Computed values

| compound | symmetry | case | functional | remark | result |
|---|---|---|---|---|---|
| MoV2TaO6 | R3, no. 146 | at a pressure of 7.5 GPa | r²SCAN+rVV10 | doubtful | total magnetic moment per atom 0.30 μ_B/atom |
| In3Au2Sb | P-4m2, no. 115 | - | PET-OMat-S (machine-learned potential) | - | compression modulus 49 GPa |
| Ga2CdZnZr8 | P422, no. 89 | - | OFR2 | - | near-Fermi-level density of states (DOS, window half-width ≈ 0.4 eV) 1.130 states/eV per atom |
| HgPb3STe3 | R3m, no. 160 | - | mTASK | - | average electron effective mass 0.21 m₀ |